{"formula": "Cr3B7O13Cl", "sg": "F-43c", "xc": "r2SCAN+U", "electron density of states mass [m_e]": 21, "effective density of conduction states at 300 K [per cm³]": 2.4e+21, "distance to the next conduction band of its spin [eV]": 0.00, "hole mass [m_e]": 34, "hole density of states mass [m_e]": 33, "effective density of valence states at 300 K [per cm³]": 4.7e+21}
{"formula": "orthorhombic GdO₅Ti₂", "sg": "Pbam, No. 55", "xc": "r2SCAN+U", "electron density of states mass [m_e]": 2.9, "effective density of conduction states at 300 K [per cm³]": 1.2e+20, "distance to the next conduction band of its spin [eV]": 0.05, "hole mass [m_e]": 5.5, "hole density of states mass [m_e]": 14, "effective density of valence states at 300 K [per cm³]": 1.3e+21}
{"formula": "monoclinic Al₃C₃Ta₄Ti₂", "sg": "C2/c, No. 15", "xc": "DFT (r2SCAN)", "elastic constant (C11) [GPa]": 365, "elastic constant (C12) [GPa]": 98.8, "elastic constant (C13) [GPa]": 106, "elastic constant (C22) [GPa]": 365, "elastic constant (C23) [GPa]": 107, "elastic constant (C33) [GPa]": 322}
{"formula": "K2InTe2", "sg": "Cmc21", "xc": "r2SCAN+rVV10", "absorption of a small sphere in water (400 to 700 nm) [μm²/μm³]": 10, "absorption of a small sphere in water (700 to 1350 nm) [μm²/μm³]": 10}
{"formula": "monoclinic Cu₂Pd₆V", "sg": "C2/m, No. 12", "xc": "DFT (r2SCAN)", "resistivity times mean free path along worst axis [×10⁻¹⁶ Ω m²]": 28.4}
{"formula": "tetragonal CLa₂SnSr", "sg": "P4/mmm, No. 123", "xc": "DFT (r2SCAN)", "nearest neighbours (La–C) [Å]": 2.60, "nearest neighbours (Sr–C) [Å]": 2.67, "nearest neighbours (Sr–Sn) [Å]": 3.68}
{"formula": "cubic Cl₆Cs₂NaP", "sg": "Fm3̄m, No. 225", "xc": "hybrid DFT (HSE06)", "calculated band gap [eV]": 3.45}
{"formula": "orthorhombic Ga₃Ir₂Ni₃", "sg": "Cmmm, No. 65", "xc": "DFT (r2SCAN)", "permittivity at 633 nm (ε1)": -6.6, "permittivity at 633 nm (ε2)": 24}